Calculated properties

Formula	Symmetry	Method	net spin moment [μB/atom]
LiTa2O6	Cmmm	r2SCAN	0.0